## CsIn2Br3 (Pmc21)
r2SCAN+rVV10 results
average volume of cesium atoms by Bader partitioning: 38.6 Å3
average volume of indium atoms by Bader partitioning: 28.0 Å3
average volume of bromine atoms by Bader partitioning: 40.0 Å3

## Lu2CdS4 (Fd-3m)
DFT (r2SCAN) results
average volume of lutetium atoms by Bader partitioning: 13.7 Å3
average volume of cadmium atoms by Bader partitioning: 21.0 Å3
average volume of sulfur atoms by Bader partitioning: 30.2 Å3

## CaAl2SiO4(OH)4 (I41/a)
DFT (r2SCAN) results
average volume of calcium atoms by Bader partitioning: 11.4 Å3
average volume of aluminum atoms by Bader partitioning: 3.1 Å3
average volume of hydrogen atoms by Bader partitioning: 2.3 Å3
average volume of silicon atoms by Bader partitioning: 2.8 Å3
average volume of oxygen atoms by Bader partitioning: 14.0 Å3

## CuAg4Ga2 (Cmmm)
DFT (r2SCAN) results
average volume of copper atoms by Bader partitioning: 13.2 Å3
average volume of silver atoms by Bader partitioning: 18.9 Å3
average volume of gallium atoms by Bader partitioning: 14.7 Å3

## K3Er3SnS8 (R-3m)
r2SCAN+rVV10 results
average volume of potassium atoms by Bader partitioning: 21.2 Å3
average volume of erbium atoms by Bader partitioning: 14.8 Å3
average volume of tin atoms by Bader partitioning: 15.0 Å3
average volume of sulfur atoms by Bader partitioning: 32.4 Å3

## Ca2Ni3Sn (R-3m)
DFT (r2SCAN) results
average volume of calcium atoms by Bader partitioning: 13.3 Å3
average volume of nickel atoms by Bader partitioning: 18.4 Å3
average volume of tin atoms by Bader partitioning: 23.6 Å3

## HfSb (P213)
DFT (r2SCAN) results
average volume of hafnium atoms by Bader partitioning: 16.5 Å3
average volume of antimony atoms by Bader partitioning: 27.7 Å3

## Pt5CuZn6 (Cmmm)
DFT (r2SCAN) results
average volume of platinum atoms by Bader partitioning: 18.5 Å3
average volume of copper atoms by Bader partitioning: 12.1 Å3
average volume of zinc atoms by Bader partitioning: 10.5 Å3

## La2Mg12Pt7 (P-6)
DFT (r2SCAN) results
average volume of lanthanum atoms by Bader partitioning: 22.6 Å3
average volume of magnesium atoms by Bader partitioning: 6.6 Å3
average volume of platinum atoms by Bader partitioning: 41.7 Å3

## BaRh3As2 (C2/m)
DFT (r2SCAN) results
average volume of barium atoms by Bader partitioning: 26.5 Å3
average volume of rhodium atoms by Bader partitioning: 17.7 Å3
average volume of arsenic atoms by Bader partitioning: 19.8 Å3

## B2 TiRh (Pm-3m)
DFT (r2SCAN) results
average volume of titanium atoms by Bader partitioning: 9.6 Å3
average volume of rhodium atoms by Bader partitioning: 20.0 Å3

## LuPtIn (P-62m)
DFT (r2SCAN) results
average volume of lutetium atoms by Bader partitioning: 14.8 Å3
average volume of platinum atoms by Bader partitioning: 27.0 Å3
average volume of indium atoms by Bader partitioning: 20.5 Å3

## C14 GdRu2
DFT (r2SCAN) results
average volume of gadolinium atoms by Bader partitioning: 16.2 Å3
average volume of ruthenium atoms by Bader partitioning: 18.8 Å3

## SiO2 (Ia-3d)
DFT (r2SCAN) results
average volume of silicon atoms by Bader partitioning: 2.7 Å3
average volume of oxygen atoms by Bader partitioning: 18.8 Å3

## SrPtSb (I41md)
r2SCAN+rVV10 results
average volume of strontium atoms by Bader partitioning: 19.1 Å3
average volume of platinum atoms by Bader partitioning: 30.4 Å3
average volume of antimony atoms by Bader partitioning: 29.6 Å3

## MnRuPdAl (F-43m)
DFT (r2SCAN) results
average volume of manganese atoms by Bader partitioning: 10.2 Å3
average volume of ruthenium atoms by Bader partitioning: 20.2 Å3
average volume of palladium atoms by Bader partitioning: 18.8 Å3
average volume of aluminum atoms by Bader partitioning: 6.2 Å3